the reaction Cu(hfac)(cod)* + H* → Cu(cod)* + Hhfac* on Cu(111) (Hhfac: hexafluoroacetylacetone (enol), cod: 1,5-cyclooctadiene, hfac: hexafluoroacetylacetonate) was studied in harmonic transition-state theory on RPBE//rev-vdW-DF2 (remark: a lower minimum than the products' lies just after the saddle; DFT didn't follow the whole path), where its common logarithm of the rate constant of the back reaction in s⁻¹ per site, at 300 °C and unit coverages equals 3.2.
Within PBEsol, W-doped polar orthorhombic (Pca2_1) Hf0.5Zr0.5O2 with W on 6.25% of the cation sites and compensating vacancies on 3.12% of the cation sites (stress-free, one quasi-random Zr15Hf14W2O64 cell, uniform polarization reversal with oxygen crossing the cation planes, through Pbcm) (remark: the same calculation in r2SCAN+rVV10 missed its lab check; real films switch at far lower fields) is found to have an E_c,int from the path's maximum slope, forward direction of 17.3 MV/cm and an E_c (intrinsic, max. path slope, backward) of 21.2 MV/cm.
Within r2SCAN + a Boltzmann size-effect model, Cu2As (P4/nmm, #129) ((101) top surface, current along [010], single crystal with fully diffuse surfaces) (remark: not checked against measurements; its bulk resistivity comes from a calculation that missed its lab check) is found to have a resistivity at 295 K for a film thickness of 5 nm of 20.6 micro-ohm cm, a resistivity at 295 K for a film thickness of 10 nm of 16.4 micro-ohm cm and a resistivity at 295 K for a film thickness of 20 nm of 14.2 micro-ohm cm.
Within ωB97M-V/C-PCM//B3LYP-D4 with no outer waters and a literature proton hydration energy, the aqueous equilibrium [WO(O2)(OH)2(H2O)2] ⇌ [WO2(O2)(OH)]⁻ + 2 H2O + H⁺ (ligand, in any protonation state: peroxide) (remark: the same calculation in ωB97M-V/SMD missed its lab check) is found to have an acid ionization constant (pK_a) at 25 °C of -0.9.
The Sc_Si–H_i pair in 4H-SiC (4H polytype, charge -2, Cs symmetry, local vibrational mode: the 3rd highest of 3) was studied in PBEsol at r2SCAN's lattice, where its harmonic frequency calculated in the 96-atom host supercell with one k-point equals 1249 cm-1.
Within DD-PBE0 on r2SCAN geometries, tin interstitial in hydrogenated silicon nitride glass (SiN:H), 20 at.% hydrogen (charge +1, Fermi level at mid-gap, mean over cells' lowest sites) (remark: not checked against measurements; the glass is a bond-switching model; the guest binds to a flaw of the glass in some cells) is found to have an incorporation energy relative to an isolated Sn atom of -0.69 eV.
Within transition-state theory with Eckart tunneling on CCSD(T)//ωB97X-D3(BJ), the gas-phase protolysis MoOF4 + HN(CH3)2 → MoO(N(CH3)2)F3 + HF (remark: the same calculation in ωB97M-V missed its lab check on rates; its basis overbinds saddles with such heavy atoms, so the barrier is probably too low) is found to have a log10 rate constant (cm3 molecule-1 s-1, 100 °C, high-P limit) of -16.4, a log10 rate constant (cm3 molecule-1 s-1, 200 °C, high-P limit) of -15.9, a log10 rate constant (cm3 molecule-1 s-1, 300 °C, high-P limit) of -15.6 and a log10 rate constant (cm3 molecule-1 s-1, 400 °C, high-P limit) of -15.3.
Within rev-vdW-DF2//r2SCAN+rVV10, the reaction CH3* + H* → CH4(g) (recombinative desorption) at the two atoms of one dimer (Ge-CH3 and Ge-H) on otherwise clean Si(001)-2×1 (2.36 nm² cell) (remark: not checked against measurements; other bonds change too; the surface rearranged as it relaxed) is found to have a reaction energy with products at infinite separation of 0.67 eV, a reaction energy ΔE before by-product desorption, products adsorbed of 0.49 eV and an energy of desorption of the gaseous product of 0.18 eV.
the first intermediate in the aqueous cleavage of the Ge-O bond of GeCl3-OGeH3 (a cluster model of GeO2) by water (3 further explicit waters, in pure water, associative path; at this point: adduct) was studied in ωB97M-V/SMD//B3LYP-D4, where its WBI of the Ge–O bond to the leaving group equals 0.76, its IAO charge on the central Ge atom equals 1.26 e and its IAO atomic charge on the departing O atom equals -0.90 e.
The reaction Ga-O-H* + HfCl4 → Ga-O-HfCl3* + HCl (next cycle's ligand exchange; following O-H* + GaMe3 → O-GaMe2* + CH4 and then O-GaMe2* + H2O → O-GaMe(OH)* + CH4 and then O-GaMe(OH)* + H2O → O-Ga(OH)2* + CH4; the grafted Ga is bonded to one O and one OH of the surface) on α-cristobalite SiO2(101) with 4.9 single silanols per nm² (1.63 nm² cell) was studied in ωB97M-V//r2SCAN+rVV10 (remark: not checked against measurements), where its reactant adsorption energy (negative if bound) equals -1.84 eV, its energy change on going from the separated reactants to the separated products equals -0.50 eV, its ΔE_rxn from the separated reactants to the separated products, at the most favourable site found equals -0.57 eV, its product-complex energy relative to the separated reactants (products adsorbed, not yet desorbed) equals -0.85 eV and its energy of desorption of the gaseous product equals 0.35 eV.
CO2 on Si(111) terminated by one CH3 group per surface Si atom (coverage 0.87 per nm², intact) was studied in r2SCAN+rVV10 (remark: not checked against measurements; at best metastable, as a reacted form is lower in r2SCAN+rVV10), where its adsorption energy (negative if bound) equals -0.16 eV.
Within CCSD(T)//ωB97X-D3(BJ), the gas-phase dissociative electron attachment e⁻ + GeHCl → GeCl⁻ + H (remark: not checked against measurements) is found to have a thermochemical reaction threshold ΔE(0 K) of 1.50 eV.
an isolated pair of neutral As and Tl atoms (lowest electronic state found, spin-unrestricted) was studied in scalar-relativistic r2SCAN, where its net number of unpaired electrons at 0.35 Å equals 2, its net number of unpaired electrons at 0.45 Å equals 2, its net number of unpaired electrons at 0.5 Å equals 2, its net number of unpaired electrons at 0.6 Å equals 2, its net number of unpaired electrons at 0.7 Å equals 2 and its net number of unpaired electrons at 0.8 Å equals 0.00.
Mn2 cluster on Ru(0001) (lowest form found, unreacted with the surface) was studied in PBEsol (remark: the same calculation in r2SCAN+rVV10 missed its lab check), where its binding energy per atom relative to isolated adatoms (positive = bound) equals 0.05 eV, its dissociation energy for loss of one atom as an isolated adatom equals 0.09 eV and its binding energy per atom relative to free atoms (positive = bound) equals 4.03 eV.
Within rev-vdW-DF2//r2SCAN+rVV10, a full inhibitor layer of butyltrihydroxysilane (bound by Si(nBu)(OH)3 + OH* → SiC4H11O3* + H2O) on amorphous Al2O3 with 7.2 OH per 100 Å² of surface (1.11 nm² cell, 3.6 molecules per nm²) (remark: r2SCAN+rVV10 missed its lab check on layers' densities and losses; one patch of a glass that a learned potential made; sensitive to the site; the slab has a lower form) is found to have an average reaction energy per molecule of -1.01 eV and an adsorption reaction energy of the weakest-bound molecule in the layer (negative = exothermic) of -1.17 eV.
The reaction O-H* + Hf(MeCp)2Me(OMe) → O-Hf(MeCp)2(OMe)* + CH4 (Hf(MeCp)2Me(OMe) = methoxo(methyl)bis(methylcyclopentadienyl)hafnium) on amorphous MoO3 with an OH density of 4.1 nm⁻², as a model of native Mo oxide (1.46 nm² cell) was studied in rev-vdW-DF2//r2SCAN+rVV10 (remark: r2SCAN+rVV10 missed its lab check on barriers; from a constrained structure, not a true saddle; one patch of a glass that a learned potential made), where its E_TS relative to the separated reactants equals -0.22 eV.
Within HSE06, N on O's site with added F near the interface of amorphous SiO2 on amorphous InGaZnO4 (model 2) (1.5 Å into the amorphous InGaZnO4 from interface 1) (remark: one site in one model; a metastable level; includes a wider rearrangement of the stack; this method missed its lab check) is found to have an ε(+1/0) − E_VBM, a-InGaZnO4 of 1.27 eV.
V_P in cubic InP (F-43m, #216) (charge +2, spin 1/2, about C3v symmetry, nucleus: P with 4 In at 2.51 to 2.59 Å, 2.51 Å from the atom with the most spin, mean of 3 alike) was studied in r2SCAN on HSE06 geometries (remark: this charge is never the stable one), where its net unpaired spin inside the atomic Voronoi polyhedron equals 0.021 electrons.
Cu3Al (Pmmn, #59) (0.2 at.% excess Al, with the a axis shorter than b) was studied in r2SCAN + transition-state theory with r2SCAN vibrations (remark: this method missed its lab check on diffusion in compounds; leaves out a mechanism that could be faster; a lower path may exist), where its activation energy for net-transport (non-tracer) diffusion of Al along the c axis at 300 °C equals 1.80 eV, its base-10 logarithm of the net-transport diffusion coefficient of aluminum along [001], as distinct from its tracer value, in cm²/s at 100 °C equals -28.6, its base-10 logarithm of the net-transport diffusion coefficient of aluminum along [001], as distinct from its tracer value, in cm²/s at 300 °C equals -20.2, its base-10 logarithm of the net-transport diffusion coefficient of aluminum along [001], as distinct from its tracer value, in cm²/s at 400 °C equals -17.8, its frequency factor D_0 for net transport of aluminum along c, as distinct from tracer diffusion equals 4e-05 cm²/s and its activation volume for net-transport (non-tracer) diffusion of Al along the c axis equals 0.84 atomic volumes.
the gas-phase dissociative ionization e⁻ + TiCp(NH2) → Ti(NH2)⁺ + Cp + 2 e⁻ was studied in PBE0-D3(BJ)//ωB97X-D3(BJ) (remark: not checked against measurements), where its thermochemical reaction threshold ΔE(0 K) equals 10.60 eV.
Within PBEsol + Landauer transport, the bcc W(110) / 7 S atoms per nm² / bcc W(110) junction (listed from the bottom up, close-packed rows parallel) (remark: the same calculation in r2SCAN missed its lab check on sharp joins of pure metals; an idealized interface) is found to have a resistance-area product of 1.48 fΩ m², an average reflection probability R of 56.8 % and a Landauer conductance divided by cross-sectional area of 0.3845 ×10¹⁵ S/m².
the gas-phase reaction Co(Me-amd)2 → Co + CH3NC(CH3)N(CH3)N(CH3)C(CH3)NCH3 (Me-amd: N,N'-dimethylacetamidinate) was studied in PBE0-D3(BJ) (remark: not checked against measurements; a ground state's spin is unsure), where its ΔH_r(T = 298 K) equals 434.0 kJ mol⁻¹ and its ΔS_rxn (298 K, 1 bar) equals 99 J/(mol K).
Within r2SCAN+rVV10, the band of the scissor of CH2 bonded to C and N (mixed with the antisymmetric deformation of CH3 bonded to C; 3 modes per cell) at the reacting site after the step Ge-H* + Hf(NEtMe)4 → Ge-Hf(NEtMe)3* + HNEtMe on (2×1)-reconstructed Ge(100) surface with each dimer atom capped by a single H (1.3 nm² cell) (remark: the product may have lower forms) is found to have a harmonic wavenumber of the lowest mode in the band of 1468 cm-1 and a position of the band's highest-lying mode in the harmonic approximation of 1491 cm-1.
Ir on Zn's site in wurtzite ZnO (P63mc) was studied in HSE06, where its ZPL position for hole capture by a center of charge +1 equals 1.53 eV, its relaxation energy for hole capture in charge state +1 equals 0.98 eV, its mean energy of the phonons coupled to hole capture by a centre of charge +1 equals 62 meV, its lower bound on the Huang–Rhys factor S for hole capture in charge state +1 equals 15.8 and its ΔE_b (classical, nonradiative hole capture, q = +1) equals 0.08 eV.